{"formula": "thermal CoSi2 ALD on Co/Si-terminated CoSi2(110) using Co(iPr-dad)2/Si3H8 cycles", "case": "doses: 10 Pa for 2 s then 100 Pa for 10 s, with 5 s purges, iPr-dad: 1,4-diisopropyl-1,4-diazabutadiene", "xc": "a mean-field microkinetic model on r²SCAN+rVV10//rev-vdW-DF2 (worse than guessing on published processes)", "remark": "this model missed its lab check; the model has no sink for the precursor's carbon, so any that stays limits growth; no growth of CoSi2, with solid Si3N4 favoured; that may be false, as this functional puts deposition too far uphill", "net growth per cycle (GPC) of Co at 100 °C [atoms/nm²]": 0.00, "net growth per cycle (GPC) of Si at 100 °C [atoms/nm²]": 0.00, "net growth per cycle (GPC) of Co at 200 °C [atoms/nm²]": 0.00, "net growth per cycle (GPC) of Si at 200 °C [atoms/nm²]": 0.00, "net growth per cycle (GPC) of Co at 300 °C [atoms/nm²]": 0.00, "net growth per cycle (GPC) of Si at 300 °C [atoms/nm²]": 0.00}